With r²SCAN+D3(BJ)-ATM, we obtain for Cs₄Pt₂S₂TeSe (space group Cm, monoclinic) (at 4 GPa) a computed band gap of 1.31 eV.
With PBEsol, we obtain for Y₃MoRu₄ (space group P4/mmm, tetragonal) a resistivity at 300 K of 25.1 μΩ cm.
With PBEsol+D3, we obtain for LaGeN2F (space group Cmcm) (-2.4% uniaxial strain along [100]) a volume of 14.9 Å³/atom.
Calculations on Li₂InAlSe₂S₂ (space group C2, monoclinic) with r2SCAN yield a formation energy of -1.23 eV/atom.